First-principles data

At the B2GP-PLYP-D3(BJ)//ωB97X-D3(BJ) level, the gas-phase dissociative electron attachment e⁻ + SiMe(NMe2)3 → SiMe(NMe2)2⁻ + NMe2 (remark: not checked against measurements) shows a thermochemical threshold at 0 K of 3.33 eV.

At the r2SCAN meta-GGA level, a vacant O site with NH introduced, near the interface of amorphous Al2O3 on amorphous In3GaZn2O8 (0.4 Å deep in a-In3GaZn2O8, measured from interface 1) (remark: one site in one model; a lower structure may be missing; includes a wider rearrangement of the stack; not checked against measurements) shows an energy gain upon attaching a gas-phase NH radical (E_F − E_VBM = 0 in amorphous In3GaZn2O8) of 2.74 eV and a binding energy with respect to the gas-phase NH radical (positive when bound) for a Fermi level in the middle of the amorphous In3GaZn2O8 band gap of 2.15 eV.

According to ωB97M-V//ωB97X-D3(BJ), gaseous GaCl2(PH3) (name: dichloro(phosphine)gallium) has a ΔE_relax (cation, neutral geometry → cation geometry) of -1.31 eV and an E_anion(relaxed, weakly bound fragments) − E_anion(neutral geometry) of -1.10 eV.

At the r2SCAN meta-GGA level, an O atom (bonded to 2 In and 1 Ga; 3.48 Å from the defect) at an O vacancy holding one H (charge +1; as H on metal; the missing O was bonded to 2 In and 1 Ga; nearest metals Ga at 1.8 Å, In at 2.3 Å, In at 2.7 Å, Zn at 3.2 Å and In at 3.5 Å) in amorphous InGaZnO4 of low density (4.75 g/cm³) (remark: such values missed their lab check; a learned potential made the glass) shows a ¹⁷O QCC (C_Q) of 4.73 MHz and an electric field gradient asymmetry parameter of 0.69.

At the r2SCAN + a Boltzmann size-effect model level, Cu2Cd Laves phase (#194) (single-crystalline, (11-20) top surface, in-plane current with I ⟂ [0001], specularity parameter p = 0 at all surfaces) (remark: not checked against measurements; its bulk resistivity comes from a calculation that missed its lab check) shows a resistivity of a 5 nm wide square wire at 295 K of 24.9 μΩ·cm, a resistivity of a 10 nm wide square wire at 295 K of 15.5 μΩ·cm and a resistivity of a 20 nm wide square wire at 295 K of 10.7 μΩ·cm.

According to r2SCAN-D4/SMD//B3LYP-D4 with no outer waters, the ligand-exchange equilibrium [Si(OH)4] + C6H6O3 ⇌ [Si(C6H5O3)(OH)3] + H2O in water (ligand, in any protonation state: maltolate) (remark: not checked against measurements, and ωB97M-V/SMD's mean absolute error on binding constants is 8.1 log units) has a log10(K_eq) at T = 25 °C of -2.3.

At the r2SCAN+rVV10 level, one scandium atom on an unsupported 1T-phase ZrS2 monolayer with one sulfur vacancy on the upper side (at the transition state for crossing the sheet) shows a deformation energy of the sheet of 3.92 eV.

According to r2SCAN+rVV10, t-phase ZrO2 (space group P42/nmc) with 3.12 cation% Ge and 3.12 cation% Ti (fully relaxed Zr30GeTiO64 supercell, one special quasi-random structure) (remark: the cell is held, and may deform if free) has an effective polar optical phonon frequency of 217 1/cm.

At the transition-state theory with Eckart tunneling on ωB97M-V//ωB97X-D3(BJ) level, the gas-phase reaction Ru(C2H5)Cp(CO)2 + SiH(OSiH3)3 → Ru(Si(OSiH3)3)Cp(CO)2 + C2H6 (second reactant: a molecular model of a hydride; surface modeled: silica) (remark: not checked against measurements; part of the path wasn't followed, so the barrier may be higher; a far lower saddle may exist) shows a log10 per-collision reaction probability (HPL, 100 °C) of -22.4, a log10 per-collision reaction probability (HPL, 200 °C) of -19.0, a log10 per-collision reaction probability (HPL, 300 °C) of -16.8 and a log10 per-collision reaction probability (HPL, 400 °C) of -15.2.

According to r2SCAN-D4//ωB97X-D3(BJ), the gas-phase dissociative electron attachment e⁻ + toluene → Ph + CH3⁻ (remark: not checked against measurements) has a thermochemical threshold at 0 K of 4.14 eV.

At the HSEsol level, Ti on Sn's site in rutile SnO2 (P42/mnm) (in its lowest form at each charge) (remark: not checked against measurements) shows a P_min (q = 0), lowest principal value of the elastic dipole tensor P_ij (P > 0 for expansion) of -9.7 eV, a middle principal value of the elastic dipole tensor P_ij at q = 0 (positive = expands the crystal) of -6.7 eV and a maximum eigenvalue of the elastic dipole tensor P_ij for q = 0 (positive = expansive) of -5.9 eV.

At the DD-PBE0 on HSE06 geometries level, the V(Si) defect in Si (charge +1, spin 1/2, about D2d symmetry, nucleus: Si with 3 Si at 2.34 to 2.40 Å, with the most spin, mean of 4 alike) (remark: the ground state is unsure; may not be the lowest state of this charge; not fully relaxed; not the lowest state that a search found) shows a N↑ − N↓ in the atom's Voronoi cell of 0.145 electrons.